Simulation summary

Ti2Co3Sn [P-3m1] by DFT-r2SCAN -> zz component of the Sn electric-field-gradient tensor in its principal axis system 1.65 ×10²¹ V/m², EFG asymmetry parameter η at the Sn site 0.00
Au$_{2}$Ca$_{3}$La [Pmc2$_{1}$] by DFT-r2SCAN -> zz component of the La electric-field-gradient tensor in its principal axis system 7.81 ×10²¹ V/m², EFG asymmetry parameter η at the La site 0.37, La quadrupolar coupling constant C$_{Q}$ (absolute value) 38.9 MHz, highest NQR transition frequency for La 8.22 MHz
MnNi$_{3}$O$_{16}$P$_{4}$ [Pm] by r²SCAN+U -> zz component of the Mn electric-field-gradient tensor in its principal axis system -2.67 ×10²¹ V/m², EFG asymmetry parameter η at the Mn site 0.78, Mn quadrupolar coupling constant C$_{Q}$ (absolute value) 21.3 MHz, highest NQR transition frequency for Mn 5.84 MHz
Co$_{2}$CuY$_{2}$ [C2/c] by DFT-r2SCAN -> zz component of the Cu electric-field-gradient tensor in its principal axis system -4.95 ×10²¹ V/m², EFG asymmetry parameter η at the Cu site 0.53, Cu quadrupolar coupling constant C$_{Q}$ (absolute value) 26.3 MHz, highest NQR transition frequency for Cu 13.8 MHz
AgBi$_{2}$O$_{6}$Ta [P2$_{1}$/c] by DFT-r2SCAN -> zz component of the Ta electric-field-gradient tensor in its principal axis system -7.83 ×10²¹ V/m², EFG asymmetry parameter η at the Ta site 0.24, Ta quadrupolar coupling constant C$_{Q}$ (absolute value) 600 MHz, highest NQR transition frequency for Ta 128 MHz
La$_{2}$MgNi$_{2}$ [P4/mbm] by DFT-r2SCAN -> zz component of the La electric-field-gradient tensor in its principal axis system -2.64 ×10²¹ V/m², EFG asymmetry parameter η at the La site 0.37, La quadrupolar coupling constant C$_{Q}$ (absolute value) 13.1 MHz, highest NQR transition frequency for La 2.77 MHz, zz component of the Mg electric-field-gradient tensor in its principal axis system 0.63 ×10²¹ V/m², EFG asymmetry parameter η at the Mg site 0.00
Br$_{7}$Cs$_{3}$Sr$_{2}$ [I4/mmm] by r²SCAN+rVV10 -> zz component of the Sr electric-field-gradient tensor in its principal axis system -0.93 ×10²¹ V/m², EFG asymmetry parameter η at the Sr site 0.00, Sr quadrupolar coupling constant C$_{Q}$ (absolute value) 6.89 MHz, highest NQR transition frequency for Sr 1.15 MHz
CaCo2As2 [P4/nmm] by DFT-r2SCAN -> zz component of the Ca electric-field-gradient tensor in its principal axis system 0.26 ×10²¹ V/m², EFG asymmetry parameter η at the Ca site 0.82, Ca quadrupolar coupling constant C$_{Q}$ (absolute value) 0.253 MHz, highest NQR transition frequency for Ca 0.050 MHz
SrGeTeO6 [P312] by DFT-r2SCAN -> zz component of the Sr electric-field-gradient tensor in its principal axis system -5.89 ×10²¹ V/m², EFG asymmetry parameter η at the Sr site 0.00, Sr quadrupolar coupling constant C$_{Q}$ (absolute value) 43.5 MHz, highest NQR transition frequency for Sr 7.24 MHz, zz component of the Ge electric-field-gradient tensor in its principal axis system 1.16 ×10²¹ V/m², EFG asymmetry parameter η at the Ge site 0.00
LaSi$_{3}$V [P6$_{3}$/mmc] by DFT-r2SCAN -> zz component of the La electric-field-gradient tensor in its principal axis system 0.65 ×10²¹ V/m², EFG asymmetry parameter η at the La site 0.00, La quadrupolar coupling constant C$_{Q}$ (absolute value) 3.22 MHz, highest NQR transition frequency for La 0.689 MHz, zz component of the V electric-field-gradient tensor in its principal axis system -0.92 ×10²¹ V/m², EFG asymmetry parameter η at the V site 0.00
AuNSc$_{2}$Y [P4/mmm] by DFT-r2SCAN -> zz component of the N electric-field-gradient tensor in its principal axis system 0.35 ×10²¹ V/m², EFG asymmetry parameter η at the N site 0.00, N quadrupolar coupling constant C$_{Q}$ (absolute value) 0.172 MHz, highest NQR transition frequency for N 0.129 MHz
Al$_{16}$Fe$_{7}$Zr$_{6}$ [Fm-3m] by DFT-r2SCAN -> zz component of the Zr electric-field-gradient tensor in its principal axis system 6.73 ×10²¹ V/m², EFG asymmetry parameter η at the Zr site 0.00, Zr quadrupolar coupling constant C$_{Q}$ (absolute value) 28.7 MHz, highest NQR transition frequency for Zr 8.60 MHz